| formula | space group | case | method | result |
|---|---|---|---|---|
| Mg4TiSnO8 | F-43m | - | MACE-MPA-0 (machine-learned potential) | lowest optical phonon frequency at Γ (imaginary shown as negative) 149.2 1/cm |
| WMo4 | #69 | applied [001]–[010] shear of +3.6% | PET-OMAD-S (machine-learned potential) | total energy per atom referenced to zero strain 7.560 meV/atom; shear component of the stress tensor 4.394 GPa |
| BaIn2P2 | #194 | - | GW (G0W0@PBE) | computed lowest direct band-gap energy E_dir 0.603 eV |
| GeSi6 | R3m | - | GGA-PBE | volume per atom 20.8 A^3/atom |